First-principles data

trigonal Al₂Mo₄O₉ [P-3, no. 147] was studied in the RPA on the spins' coupling (on r2SCAN+U's orbitals), where its FM stabilisation energy in the random-phase approximation (RPA) equals -680 meV per magnetic atom.

Within the RPA on the spins' coupling (on r2SCAN+U's orbitals), triclinic FeCN₃H₆Se₂ [P-1, no. 2] is found to have a FM stabilisation energy in the random-phase approximation (RPA) of -526 meV per magnetic atom.

Within the RPA on the spins' coupling (on r2SCAN+U's orbitals), triclinic Cl₁₄Ni₂W₃ [P-1, no. 2] (u: 6.0) is found to have a FM stabilisation energy in the random-phase approximation (RPA) of -153 meV per magnetic atom.

rhombohedral Fe₁₀Ni₂O₂₁Se₂ [R32, no. 155] was studied in the RPA on the spins' coupling (on r2SCAN+U's orbitals), where its FM stabilisation energy in the random-phase approximation (RPA) equals -217 meV per magnetic atom.

Ag6MgMo10O33 [P1] was studied in the RPA on the spins' coupling (on r2SCAN+U's orbitals) (remark: too small to rank the orders), where its FM stabilisation energy in the random-phase approximation (RPA) equals -1 meV per magnetic atom.

orthorhombic BaFe₂S₄ [Cccm, no. 66] was studied in the RPA on the spins' coupling (on r2SCAN+U's orbitals), where its FM stabilisation energy in the random-phase approximation (RPA) equals -543 meV per magnetic atom.

Within the RPA on the spins' coupling (on r2SCAN+U's orbitals), MgVO2 [C2/m] is found to have a FM stabilisation energy in the random-phase approximation (RPA) of -394 meV per magnetic atom.

La2CuFeO6 [P21/c] was studied in the RPA on the spins' coupling (on r2SCAN+U's orbitals), where its FM stabilisation energy in the random-phase approximation (RPA) equals -442 meV per magnetic atom and its RPA cation–anion–cation exchange constant equals -73.6 meV.